Relaxed structures from a DFT study of an adlayer of ZrCp on Al-terminated D023-ZrAl3(110)

They can include metastable forms and reference structures, such as a clean host or a free molecule. Learned potentials proposed many of the starting structures, and made any amorphous part.

A slab (Al66C15H15Zr21), relaxed in rev-vdW-DF2 with the first 48 atoms held:
117
Lattice="12.1265 0 0 -0.2084 12.1247 0 0 0 30" pbc="T T F"
Al 6.063 0 6
Al 0.993 1.01 6
Al 8.05 2.021 6
Al 2.979 3.031 6
Al 10.036 4.042 6
Al 4.966 5.052 6
Al -0.104 6.062 6
Al 6.952 7.073 6
Al 1.882 8.083 6
Al 8.938 9.094 6
Al 3.869 10.104 6
Al 10.925 11.114 6
Al 3.529 0.505 7.417
Zr 10.662 1.439 7.417
Zr 5.437 2.602 7.417
Al 0.444 3.537 7.417
Al 7.502 4.546 7.417
Zr 2.508 5.481 7.417
Zr 9.41 6.644 7.417
Al 4.416 7.579 7.417
Al 11.474 8.588 7.417
Zr 6.481 9.523 7.417
Zr 1.256 10.685 7.417
Al 8.389 11.62 7.417
Al 6.063 0 8.834
Al 0.993 1.01 8.834
Al 8.05 2.021 8.834
Al 2.979 3.031 8.834
Al 10.036 4.042 8.834
Al 4.966 5.052 8.834
Al -0.104 6.062 8.834
Al 6.952 7.073 8.834
Al 1.882 8.083 8.834
Al 8.938 9.094 8.834
Al 3.869 10.104 8.834
Al 10.925 11.114 8.834
Zr 3.451 0.581 10.25
Al 10.584 1.516 10.25
Al 5.515 2.525 10.25
Zr 0.522 3.46 10.25
Zr 7.423 4.623 10.25
Al 2.43 5.558 10.25
Al 9.488 6.567 10.25
Zr 4.495 7.502 10.25
Zr 11.396 8.665 10.25
Al 6.403 9.599 10.25
Al 1.334 10.608 10.25
Zr 8.467 11.543 10.25
Al 8.044 2.042 11.644
Al 10.031 4.043 11.584
Al -0.104 6.066 11.583
Al 0.995 1.019 11.714
Al 2.968 3.029 11.72
Al 4.973 5.05 11.713
Al 6.945 7.069 11.73
Al 1.859 8.088 11.652
Al 8.946 9.103 11.732
Al 3.87 10.104 11.662
Al 10.927 11.107 11.714
Al 5.855 12.123 11.656
Al 4.409 7.603 13.042
Al 8.375 11.627 13.04
Al 3.544 0.486 13.053
Zr 10.659 1.436 13.081
Zr 5.419 2.606 13.087
Zr 2.515 5.489 13.084
Zr 9.404 6.654 13.075
Zr 6.479 9.53 13.116
Zr 1.25 10.699 13.084
Al 0.514 3.474 13.389
Al 7.457 4.578 13.385
Al 11.44 8.638 13.393
Al 10.042 4.055 14.235
Al 12.013 6.061 14.234
Al 6.057 0.029 14.402
Al 8.078 2.007 14.361
Al 1.906 8.058 14.383
Al 3.833 10.111 14.423
Al 1.013 1.011 14.598
Al 2.979 3.031 14.626
Al 4.972 5.077 14.585
Al 10.897 11.116 14.598
Al 6.988 7.045 14.656
Al 8.966 9.071 14.676
Zr 4.435 7.551 15.833
Zr 8.389 11.645 15.829
Zr 3.505 0.541 15.855
H 10.382 1.549 17.558
H 4.452 4.902 17.637
C 9.696 0.732 17.771
H 1.002 1.226 17.781
C 4.399 5.979 17.778
H 2.193 6.387 17.761
H 10.839 11.073 17.846
C 2.038 0.912 17.876
C 8.292 0.855 17.935
H 7.727 1.783 17.899
C 3.21 6.757 17.87
H 1.675 10.807 17.853
C 9.834 11.486 17.893
C 3.165 1.775 18.009
H 3.134 2.861 18.039
H 6.557 6.555 18.013
C 5.511 6.849 17.987
C 2.293 11.697 17.952
C 3.583 8.102 18.135
C 8.639 10.748 18.131
C 3.7 11.724 18.139
C 4.321 0.96 18.171
C 5.002 8.156 18.203
H 4.344 10.855 18.223
C 7.555 11.676 18.157
H 5.339 1.318 18.307
H 2.899 8.935 18.266
H 8.573 9.677 18.303
H 6.511 11.435 18.335
H 5.607 9.043 18.382

A slab (Al66C15H15Zr21), relaxed in rev-vdW-DF2 with the first 48 atoms held:
117
Lattice="12.1265 0 0 -0.2084 12.1247 0 0 0 30" pbc="T T F"
Al 6.063 0 6
Al 0.993 1.01 6
Al 8.05 2.021 6
Al 2.979 3.031 6
Al 10.036 4.042 6
Al 4.966 5.052 6
Al -0.104 6.062 6
Al 6.952 7.073 6
Al 1.882 8.083 6
Al 8.938 9.094 6
Al 3.869 10.104 6
Al 10.925 11.114 6
Al 3.529 0.505 7.417
Zr 10.662 1.439 7.417
Zr 5.437 2.602 7.417
Al 0.444 3.537 7.417
Al 7.502 4.546 7.417
Zr 2.508 5.481 7.417
Zr 9.41 6.644 7.417
Al 4.416 7.579 7.417
Al 11.474 8.588 7.417
Zr 6.481 9.523 7.417
Zr 1.256 10.685 7.417
Al 8.389 11.62 7.417
Al 6.063 0 8.834
Al 0.993 1.01 8.834
Al 8.05 2.021 8.834
Al 2.979 3.031 8.834
Al 10.036 4.042 8.834
Al 4.966 5.052 8.834
Al -0.104 6.062 8.834
Al 6.952 7.073 8.834
Al 1.882 8.083 8.834
Al 8.938 9.094 8.834
Al 3.869 10.104 8.834
Al 10.925 11.114 8.834
Zr 3.451 0.581 10.25
Al 10.584 1.516 10.25
Al 5.515 2.525 10.25
Zr 0.522 3.46 10.25
Zr 7.423 4.623 10.25
Al 2.43 5.558 10.25
Al 9.488 6.567 10.25
Zr 4.495 7.502 10.25
Zr 11.396 8.665 10.25
Al 6.403 9.599 10.25
Al 1.334 10.608 10.25
Zr 8.467 11.543 10.25
Al 6.038 0.001 11.632
Al 8.043 2.041 11.646
Al 10.011 4.042 11.632
Al 12.016 6.082 11.646
Al 1.857 8.084 11.633
Al 3.862 10.124 11.646
Al 0.994 1.015 11.721
Al 2.972 3.02 11.729
Al 4.967 5.056 11.72
Al 6.945 7.062 11.729
Al 8.94 9.098 11.72
Al 10.918 11.103 11.729
Al 0.445 3.527 13.028
Al 4.417 7.57 13.028
Al 8.39 11.611 13.028
Zr 10.638 1.446 13.108
Zr 5.416 2.629 13.071
Zr 2.484 5.488 13.108
Zr 9.389 6.67 13.071
Zr 6.457 9.529 13.108
Zr 1.235 10.712 13.072
Al 3.5 0.542 13.378
Al 7.474 4.582 13.376
Al 11.446 8.625 13.378
Al 6.089 0.019 14.335
Al 10.062 4.06 14.335
Al 1.909 8.101 14.338
Al 8.024 2.027 14.366
Al 11.997 6.069 14.366
Al 3.843 10.109 14.368
Al 1.013 1.013 14.632
Al 4.987 5.054 14.628
Al 8.959 9.096 14.632
Al 3.01 3.011 14.675
Al 6.984 7.051 14.674
Al 10.955 11.094 14.676
Zr 0.416 3.579 15.803
Zr 4.394 7.615 15.804
Zr 8.361 11.661 15.803
H 9.879 3.05 17.412
H 1.749 7.056 17.432
H 5.724 11.012 17.409
H 11.76 1.105 17.604
C 10.931 3.195 17.647
H 3.643 5.121 17.59
H 7.703 9.171 17.633
C 11.92 2.171 17.749
C 3.799 6.186 17.742
C 2.802 7.205 17.659
C 6.765 11.214 17.651
C 7.808 10.245 17.762
C 7.529 0.367 17.942
H 6.991 1.312 17.949
C 11.556 4.439 17.949
H 11.067 5.411 17.971
C 3.423 8.45 17.967
H 2.93 9.418 18.002
C 1.024 2.787 18.118
C 5.03 6.805 18.105
C 9.004 10.931 18.124
C 8.907 0.187 18.23
C 0.795 4.181 18.236
C 4.794 8.197 18.238
H 1.968 2.275 18.29
H 5.978 6.298 18.263
H 9.973 10.473 18.304
H 9.608 0.974 18.495
H 1.538 4.927 18.509
H 5.534 8.944 18.51

A slab (Al66C20H20Zr22), relaxed in rev-vdW-DF2 with the first 48 atoms held:
128
Lattice="12.1265 0 0 -0.2084 12.1247 0 0 0 30" pbc="T T F"
Al 6.063 0 6
Al 0.993 1.01 6
Al 8.05 2.021 6
Al 2.979 3.031 6
Al 10.036 4.042 6
Al 4.966 5.052 6
Al -0.104 6.062 6
Al 6.952 7.073 6
Al 1.882 8.083 6
Al 8.938 9.094 6
Al 3.869 10.104 6
Al 10.925 11.114 6
Al 3.529 0.505 7.417
Zr 10.662 1.439 7.417
Zr 5.437 2.602 7.417
Al 0.444 3.537 7.417
Al 7.502 4.546 7.417
Zr 2.508 5.481 7.417
Zr 9.41 6.644 7.417
Al 4.416 7.579 7.417
Al 11.474 8.588 7.417
Zr 6.481 9.523 7.417
Zr 1.256 10.685 7.417
Al 8.389 11.62 7.417
Al 6.063 0 8.834
Al 0.993 1.01 8.834
Al 8.05 2.021 8.834
Al 2.979 3.031 8.834
Al 10.036 4.042 8.834
Al 4.966 5.052 8.834
Al -0.104 6.062 8.834
Al 6.952 7.073 8.834
Al 1.882 8.083 8.834
Al 8.938 9.094 8.834
Al 3.869 10.104 8.834
Al 10.925 11.114 8.834
Zr 3.451 0.581 10.25
Al 10.584 1.516 10.25
Al 5.515 2.525 10.25
Zr 0.522 3.46 10.25
Zr 7.423 4.623 10.25
Al 2.43 5.558 10.25
Al 9.488 6.567 10.25
Zr 4.495 7.502 10.25
Zr 11.396 8.665 10.25
Al 6.403 9.599 10.25
Al 1.334 10.608 10.25
Zr 8.467 11.543 10.25
Al -0.105 6.074 11.624
Al 1.882 8.083 11.57
Al 3.869 10.093 11.624
Al 6.051 0.002 11.676
Al 0.98 1.011 11.709
Al 8.05 2.021 11.675
Al 2.993 3.031 11.709
Al 10.049 4.039 11.676
Al 4.976 5.052 11.712
Al 6.942 7.073 11.721
Al 8.949 9.094 11.721
Al 10.915 11.114 11.712
Al 3.5 0.543 13.075
Zr 10.666 1.442 13.117
Zr 5.433 2.6 13.117
Al 0.473 3.499 13.074
Al 7.527 4.51 13.058
Zr 2.516 5.465 13.089
Zr 9.394 6.635 13.088
Zr 6.497 9.531 13.088
Zr 1.249 10.702 13.089
Al 8.364 11.657 13.058
Al 4.47 7.55 13.38
Al 11.421 8.617 13.38
Al 1.882 8.084 14.207
Al -0.077 6.031 14.308
Al 3.842 10.136 14.309
Al 8.05 2.021 14.464
Al 10.057 4.062 14.45
Al 5.835 12.105 14.451
Al 4.984 5.088 14.586
Al 6.949 7.084 14.615
Al 8.942 9.083 14.615
Al 10.907 11.079 14.586
Al 0.931 0.968 14.688
Al 3.042 3.075 14.689
Zr 3.427 0.405 15.878
Zr 0.546 3.638 15.878
Zr 7.468 4.615 15.852
Zr 8.424 11.553 15.852
H 1.988 6.183 17.222
H 1.773 9.989 17.225
H 11.423 6.186 17.402
H 4.463 9.982 17.405
C -0.048 5.352 17.645
C 1.371 5.357 17.569
C 2.39 10.815 17.571
C 3.809 10.817 17.647
H 4.908 5.231 17.711
H 10.982 10.935 17.712
C 5.961 4.988 17.835
C 9.93 11.179 17.836
H 10.15 1.289 17.919
H 5.949 2.753 17.917
C 7.028 5.927 17.946
H 6.93 7.01 17.921
H 8.959 9.157 17.92
C 8.862 10.24 17.945
H 1.084 0.256 18.043
C 9.59 0.358 17.985
C 6.508 3.684 17.984
H 2.888 3.793 18.044
C 1.845 4.088 17.984
C 1.919 12.084 17.985
C 11.673 4.072 18.114
C 4.217 12.097 18.114
C 8.191 0.229 18.193
C 7.907 3.813 18.193
C 8.229 5.197 18.166
C 7.661 10.97 18.165
H 5.448 0.286 18.3
C 3.259 0.762 18.324
H 7.493 1.047 18.344
H 8.605 2.995 18.344
C 0.715 3.284 18.325
H 10.651 3.757 18.299
H 9.218 5.628 18.305
H 6.672 10.539 18.303
H 3.236 1.768 18.734
H 0.739 2.279 18.736

A slab (Al66C20H20Zr22), relaxed in rev-vdW-DF2 with the first 48 atoms held:
128
Lattice="12.1265 0 0 -0.2084 12.1247 0 0 0 30" pbc="T T F"
Al 6.063 0 6
Al 0.993 1.01 6
Al 8.05 2.021 6
Al 2.979 3.031 6
Al 10.036 4.042 6
Al 4.966 5.052 6
Al -0.104 6.062 6
Al 6.952 7.073 6
Al 1.882 8.083 6
Al 8.938 9.094 6
Al 3.869 10.104 6
Al 10.925 11.114 6
Al 3.529 0.505 7.417
Zr 10.662 1.439 7.417
Zr 5.437 2.602 7.417
Al 0.444 3.537 7.417
Al 7.502 4.546 7.417
Zr 2.508 5.481 7.417
Zr 9.41 6.644 7.417
Al 4.416 7.579 7.417
Al 11.474 8.588 7.417
Zr 6.481 9.523 7.417
Zr 1.256 10.685 7.417
Al 8.389 11.62 7.417
Al 6.063 0 8.834
Al 0.993 1.01 8.834
Al 8.05 2.021 8.834
Al 2.979 3.031 8.834
Al 10.036 4.042 8.834
Al 4.966 5.052 8.834
Al -0.104 6.062 8.834
Al 6.952 7.073 8.834
Al 1.882 8.083 8.834
Al 8.938 9.094 8.834
Al 3.869 10.104 8.834
Al 10.925 11.114 8.834
Zr 3.451 0.581 10.25
Al 10.584 1.516 10.25
Al 5.515 2.525 10.25
Zr 0.522 3.46 10.25
Zr 7.423 4.623 10.25
Al 2.43 5.558 10.25
Al 9.488 6.567 10.25
Zr 4.495 7.502 10.25
Zr 11.396 8.665 10.25
Al 6.403 9.599 10.25
Al 1.334 10.608 10.25
Zr 8.467 11.543 10.25
Al 10.024 4.042 11.623
Al -0.103 6.075 11.606
Al 6.051 0.002 11.674
Al 0.983 1.007 11.708
Al 8.041 2.043 11.653
Al 2.979 3.04 11.71
Al 4.968 5.051 11.714
Al 6.944 7.072 11.716
Al 1.858 8.09 11.664
Al 8.948 9.104 11.727
Al 3.866 10.114 11.679
Al 10.923 11.114 11.708
Zr 9.393 6.656 13.049
Al 4.405 7.604 13.048
Al 8.372 11.629 13.042
Al 3.494 0.524 13.08
Zr 10.652 1.452 13.107
Zr 5.395 2.604 13.111
Al 0.487 3.497 13.05
Zr 2.499 5.498 13.106
Zr 6.479 9.533 13.12
Zr 1.239 10.715 13.103
Al 7.484 4.542 13.359
Al 11.464 8.606 13.367
Al 10.034 4.047 14.312
Al 12.011 6.052 14.278
Al 6.017 0.019 14.438
Al 8.044 1.965 14.386
Al 1.932 8.091 14.412
Al 3.841 10.121 14.454
Al 5.006 5.048 14.578
Al 6.993 7.031 14.592
Al 10.898 11.076 14.575
Al 0.91 0.994 14.685
Al 2.992 3.139 14.717
Al 8.97 9.032 14.653
Zr 0.332 3.667 15.831
Zr 4.5 7.501 15.848
Zr 8.389 11.56 15.833
Zr 3.438 0.586 15.881
H 10.302 5.746 17.133
H 0.762 6.449 17.331
H 10.757 1.086 17.48
C 11.11 5.104 17.479
H 2.15 10.254 17.513
C 0.351 5.473 17.584
H 7.012 6.501 17.611
C 9.955 0.4 17.739
H 4.842 4.885 17.667
H 10.798 10.549 17.749
C 4.838 5.966 17.795
C 5.984 6.818 17.769
H 4.79 10.742 17.753
C 9.875 11.116 17.846
C 2.605 11.207 17.775
H 10.054 3.198 17.946
C 10.984 3.76 17.907
C 3.997 11.466 17.902
C 2.116 0.298 17.99
H 1.036 0.413 17.978
C 8.593 0.744 17.959
H 8.173 1.747 17.963
C 1.075 4.352 18.084
C 3.708 6.772 18.113
C 5.551 8.138 18.064
H 6.191 9.016 18.108
C 8.591 10.576 18.125
C 4.369 0.721 18.194
C 3.081 1.318 18.247
C 7.667 11.66 18.199
H 5.315 1.242 18.332
C 0.143 3.287 18.286
H 2.136 4.331 18.318
H 2.689 6.429 18.253
C 4.15 8.11 18.282
H 8.372 9.525 18.297
H 2.874 2.357 18.478
H 6.615 11.588 18.456
H 3.529 8.95 18.571
H 0.364 2.318 18.724

A slab (Al66C20H20Zr22), relaxed in rev-vdW-DF2 with the first 48 atoms held:
128
Lattice="12.1265 0 0 -0.2084 12.1247 0 0 0 30" pbc="T T F"
Al 6.063 0 6
Al 0.993 1.01 6
Al 8.05 2.021 6
Al 2.979 3.031 6
Al 10.036 4.042 6
Al 4.966 5.052 6
Al -0.104 6.062 6
Al 6.952 7.073 6
Al 1.882 8.083 6
Al 8.938 9.094 6
Al 3.869 10.104 6
Al 10.925 11.114 6
Al 3.529 0.505 7.417
Zr 10.662 1.439 7.417
Zr 5.437 2.602 7.417
Al 0.444 3.537 7.417
Al 7.502 4.546 7.417
Zr 2.508 5.481 7.417
Zr 9.41 6.644 7.417
Al 4.416 7.579 7.417
Al 11.474 8.588 7.417
Zr 6.481 9.523 7.417
Zr 1.256 10.685 7.417
Al 8.389 11.62 7.417
Al 6.063 0 8.834
Al 0.993 1.01 8.834
Al 8.05 2.021 8.834
Al 2.979 3.031 8.834
Al 10.036 4.042 8.834
Al 4.966 5.052 8.834
Al -0.104 6.062 8.834
Al 6.952 7.073 8.834
Al 1.882 8.083 8.834
Al 8.938 9.094 8.834
Al 3.869 10.104 8.834
Al 10.925 11.114 8.834
Zr 3.451 0.581 10.25
Al 10.584 1.516 10.25
Al 5.515 2.525 10.25
Zr 0.522 3.46 10.25
Zr 7.423 4.623 10.25
Al 2.43 5.558 10.25
Al 9.488 6.567 10.25
Zr 4.495 7.502 10.25
Zr 11.396 8.665 10.25
Al 6.403 9.599 10.25
Al 1.334 10.608 10.25
Zr 8.467 11.543 10.25
Al -0.104 6.074 11.623
Al 1.883 8.084 11.57
Al 3.87 10.093 11.625
Al 6.052 0.003 11.675
Al 0.981 1.012 11.71
Al 8.051 2.022 11.675
Al 2.994 3.032 11.709
Al 10.05 4.04 11.676
Al 4.977 5.053 11.712
Al 6.943 7.074 11.721
Al 8.95 9.095 11.721
Al 10.916 11.116 11.711
Al 3.502 0.545 13.074
Zr 10.669 1.444 13.117
Zr 5.435 2.602 13.117
Al 0.475 3.5 13.075
Al 7.53 4.511 13.057
Zr 2.518 5.467 13.089
Zr 9.395 6.637 13.088
Zr 6.499 9.534 13.088
Zr 1.251 10.703 13.09
Al 8.366 11.659 13.058
Al 4.471 7.552 13.379
Al 11.422 8.619 13.379
Al 1.884 8.086 14.207
Al -0.075 6.033 14.306
Al 3.844 10.139 14.311
Al 5.84 12.109 14.448
Al 8.054 2.025 14.466
Al 10.06 4.064 14.451
Al 4.987 5.09 14.585
Al 6.951 7.088 14.614
Al 8.944 9.086 14.616
Al 10.911 11.081 14.583
Al 0.936 0.969 14.693
Al 3.045 3.077 14.687
Zr 3.439 0.411 15.878
Zr 0.552 3.644 15.879
Zr 7.474 4.622 15.851
Zr 8.434 11.558 15.854
H 2.006 6.199 17.192
H 1.825 10 17.271
H 11.444 6.203 17.398
H 4.518 10.013 17.408
C 1.393 5.375 17.55
C -0.025 5.37 17.64
C 2.442 10.834 17.599
H 4.92 5.236 17.715
C 3.862 10.846 17.654
H 11.018 10.956 17.686
C 5.974 4.998 17.837
C 9.967 11.198 17.82
H 10.185 1.309 17.897
H 5.974 2.762 17.924
C 7.036 5.943 17.941
H 6.933 7.025 17.911
H 9 9.175 17.924
C 8.902 10.258 17.947
C 9.628 0.376 17.972
C 6.529 3.698 17.989
H 2.915 3.815 18.019
C 1.871 4.11 17.969
C 1.969 12.105 18.009
C 4.477 0.007 18.103
H 1.133 0.271 18.081
C 11.701 4.094 18.121
C 8.232 0.247 18.196
C 7.927 3.834 18.192
C 8.242 5.22 18.16
C 7.702 10.987 18.178
H 5.5 0.329 18.267
C 3.309 0.792 18.323
H 8.631 3.021 18.344
C 0.745 3.308 18.326
H 10.681 3.78 18.32
H 9.229 5.657 18.293
H 6.715 10.556 18.33
H 7.536 1.065 18.354
H 3.286 1.802 18.724
H 0.774 2.305 18.744

A slab (Al66C20H20Zr22), relaxed in rev-vdW-DF2 with the first 48 atoms held:
128
Lattice="12.1265 0 0 -0.2084 12.1247 0 0 0 30" pbc="T T F"
Al 6.063 0 6
Al 0.993 1.01 6
Al 8.05 2.021 6
Al 2.979 3.031 6
Al 10.036 4.042 6
Al 4.966 5.052 6
Al -0.104 6.062 6
Al 6.952 7.073 6
Al 1.882 8.083 6
Al 8.938 9.094 6
Al 3.869 10.104 6
Al 10.925 11.114 6
Al 3.529 0.505 7.417
Zr 10.662 1.439 7.417
Zr 5.437 2.602 7.417
Al 0.444 3.537 7.417
Al 7.502 4.546 7.417
Zr 2.508 5.481 7.417
Zr 9.41 6.644 7.417
Al 4.416 7.579 7.417
Al 11.474 8.588 7.417
Zr 6.481 9.523 7.417
Zr 1.256 10.685 7.417
Al 8.389 11.62 7.417
Al 6.063 0 8.834
Al 0.993 1.01 8.834
Al 8.05 2.021 8.834
Al 2.979 3.031 8.834
Al 10.036 4.042 8.834
Al 4.966 5.052 8.834
Al -0.104 6.062 8.834
Al 6.952 7.073 8.834
Al 1.882 8.083 8.834
Al 8.938 9.094 8.834
Al 3.869 10.104 8.834
Al 10.925 11.114 8.834
Zr 3.451 0.581 10.25
Al 10.584 1.516 10.25
Al 5.515 2.525 10.25
Zr 0.522 3.46 10.25
Zr 7.423 4.623 10.25
Al 2.43 5.558 10.25
Al 9.488 6.567 10.25
Zr 4.495 7.502 10.25
Zr 11.396 8.665 10.25
Al 6.403 9.599 10.25
Al 1.334 10.608 10.25
Zr 8.467 11.543 10.25
Al 10.025 4.042 11.627
Al -0.101 6.075 11.605
Al 6.053 0.002 11.673
Al 0.986 1.007 11.709
Al 8.044 2.043 11.655
Al 2.983 3.041 11.709
Al 4.971 5.053 11.713
Al 6.947 7.072 11.716
Al 1.861 8.089 11.666
Al 8.951 9.105 11.728
Al 3.868 10.114 11.678
Al 10.927 11.115 11.706
Zr 9.398 6.657 13.049
Al 4.408 7.605 13.049
Al 8.375 11.631 13.044
Al 3.499 0.527 13.079
Zr 10.657 1.452 13.108
Zr 5.402 2.607 13.11
Al 0.491 3.496 13.052
Zr 2.503 5.497 13.107
Zr 6.483 9.534 13.12
Zr 1.246 10.715 13.103
Al 7.492 4.541 13.361
Al 11.472 8.603 13.367
Al 10.042 4.048 14.323
Al 12.017 6.049 14.277
Al 6.029 0.021 14.436
Al 8.052 1.966 14.391
Al 1.941 8.09 14.416
Al 3.849 10.125 14.451
Al 5.011 5.054 14.576
Al 7.001 7.032 14.589
Al 10.906 11.074 14.564
Al 0.917 0.989 14.694
Al 3.002 3.136 14.713
Al 8.976 9.033 14.651
Zr 0.351 3.664 15.834
Zr 8.417 11.561 15.838
Zr 3.46 0.587 15.878
Zr 4.518 7.512 15.851
H 10.35 5.74 17.178
H 0.81 6.476 17.263
H 10.823 1.104 17.428
C 11.179 5.115 17.505
C 0.419 5.502 17.549
H 7.009 6.397 17.578
H 2.251 10.306 17.625
C 10.039 0.404 17.706
H 4.765 4.896 17.68
H 10.913 10.57 17.66
H 4.906 10.785 17.712
C 4.816 5.976 17.805
C 6.002 6.768 17.753
C 9.984 11.122 17.792
C 2.725 11.262 17.84
C 4.123 11.516 17.888
C 8.682 0.725 17.979
H 8.248 1.722 18.009
C 11.087 3.779 17.964
C 1.175 4.4 18.042
C 5.643 8.11 18.044
C 2.254 0.362 18.059
H 1.175 0.481 18.098
C 4.516 0.777 18.135
H 10.167 3.207 18.053
C 3.732 6.841 18.134
H 6.327 8.956 18.068
C 8.719 10.559 18.112
H 5.472 1.293 18.207
C 3.235 1.383 18.24
H 2.244 4.395 18.233
C 7.782 11.628 18.232
C 0.265 3.329 18.302
H 2.7 6.551 18.301
C 4.246 8.155 18.285
H 8.522 9.503 18.284
H 3.044 2.429 18.454
H 6.742 11.538 18.531
H 3.673 9.026 18.582
H 0.514 2.37 18.747

A slab (Al66C25H25Zr23), relaxed in rev-vdW-DF2 with the first 48 atoms held:
139
Lattice="12.1265 0 0 -0.2084 12.1247 0 0 0 30" pbc="T T F"
Al 6.063 0 6
Al 0.993 1.01 6
Al 8.05 2.021 6
Al 2.979 3.031 6
Al 10.036 4.042 6
Al 4.966 5.052 6
Al -0.104 6.062 6
Al 6.952 7.073 6
Al 1.882 8.083 6
Al 8.938 9.094 6
Al 3.869 10.104 6
Al 10.925 11.114 6
Al 3.529 0.505 7.417
Zr 10.662 1.439 7.417
Zr 5.437 2.602 7.417
Al 0.444 3.537 7.417
Al 7.502 4.546 7.417
Zr 2.508 5.481 7.417
Zr 9.41 6.644 7.417
Al 4.416 7.579 7.417
Al 11.474 8.588 7.417
Zr 6.481 9.523 7.417
Zr 1.256 10.685 7.417
Al 8.389 11.62 7.417
Al 6.063 0 8.834
Al 0.993 1.01 8.834
Al 8.05 2.021 8.834
Al 2.979 3.031 8.834
Al 10.036 4.042 8.834
Al 4.966 5.052 8.834
Al -0.104 6.062 8.834
Al 6.952 7.073 8.834
Al 1.882 8.083 8.834
Al 8.938 9.094 8.834
Al 3.869 10.104 8.834
Al 10.925 11.114 8.834
Zr 3.451 0.581 10.25
Al 10.584 1.516 10.25
Al 5.515 2.525 10.25
Zr 0.522 3.46 10.25
Zr 7.423 4.623 10.25
Al 2.43 5.558 10.25
Al 9.488 6.567 10.25
Zr 4.495 7.502 10.25
Zr 11.396 8.665 10.25
Al 6.403 9.599 10.25
Al 1.334 10.608 10.25
Zr 8.467 11.543 10.25
Al 6.056 0.008 11.552
Al 3.863 10.11 11.616
Al 0.998 1.018 11.715
Al 8.052 2.011 11.685
Al 2.963 3.031 11.715
Al 10.032 4.052 11.659
Al 4.961 5.064 11.716
Al -0.101 6.067 11.685
Al 6.971 7.067 11.695
Al 1.89 8.081 11.672
Al 8.954 9.1 11.716
Al 10.925 11.125 11.697
Zr 5.423 2.607 13.038
Zr 10.668 1.451 13.079
Al 0.436 3.563 13.08
Al 7.496 4.561 13.109
Zr 2.516 5.479 13.12
Zr 9.414 6.649 13.099
Al 4.43 7.538 13.058
Al 11.504 8.558 13.078
Zr 6.48 9.492 13.085
Zr 1.246 10.692 13.086
Al 3.485 0.52 13.375
Al 8.456 11.58 13.365
Al 5.903 12.064 14.183
Al 3.891 10.043 14.299
Al 10.07 4.038 14.414
Al 1.887 8.117 14.444
Al 8.067 2.061 14.485
Al -0.098 6.093 14.493
Al 10.916 11.135 14.538
Al 0.98 1.048 14.595
Al 2.982 2.981 14.595
Al 6.984 7.077 14.612
Al 8.935 9.11 14.606
Al 4.873 4.95 14.816
Zr 0.583 3.55 15.913
Zr 4.497 7.653 15.853
Zr 11.391 8.771 15.906
Zr 5.543 2.045 16.024
Zr 7.455 4.558 15.961
H 6.57 11.194 16.576
H 3.867 11.409 16.662
H 10.102 5.886 16.887
C 6.001 11.972 17.087
H 10.389 11.573 17.24
C 4.577 12.052 17.178
C 9.251 5.441 17.4
H 1.916 7.101 17.409
H 2.624 9.683 17.437
H 9.801 3.274 17.51
C 10.735 10.587 17.547
H 1.554 1.102 17.693
H 3.174 3.304 17.739
C 9.101 4.067 17.736
H 7.894 7.181 17.689
C 2.89 7.48 17.705
C 3.272 8.851 17.692
H 8.822 9.43 17.727
C 8.08 6.119 17.821
C 9.906 9.455 17.813
H 0.809 10.893 17.799
C 6.754 0.868 17.916
C 1.253 2.131 17.869
C 2.099 3.28 17.887
C -0.055 10.237 17.884
C 4.462 0.972 18.069
H 7.816 1.046 18.067
C 4.019 6.704 18.089
C 4.635 8.923 18.067
H 11.195 1.903 18.249
C 12.06 2.559 18.168
C 1.29 4.406 18.189
H 4.046 5.624 18.207
H 5.225 9.828 18.166
H 1.636 5.423 18.328
C 5.099 7.61 18.307
C 10.741 8.415 18.311
H 3.469 1.251 18.395
C 7.855 3.903 18.379
C -0.041 3.962 18.37
C 7.209 5.163 18.418
C -0.052 8.903 18.358
C 5.671 1.566 18.517
H 10.41 7.435 18.645
H 11.25 4.59 18.654
H 6.091 7.368 18.664
H 0.808 8.363 18.739
H 7.514 2.996 18.849
H 6.239 5.346 18.867
H 5.725 2.376 19.239
